Simulation summary

- SrPtO3 in Cmcm: DFT-r2SCAN lattice parameter along the a axis 3.205 angstrom, b-axis lattice constant 10.28 angstrom, lattice constant c 7.561 angstrom, ρ 8.818 g/cc, mean NN distance 2.124 angstrom
- HfSnS4 in P3m1, ε_biax = +0.75% in the (0001) plane: r2SCAN+D3(BJ) strain energy 1.245 meV atom⁻¹, mean in-plane stress (negative in compression) 1.254 GPa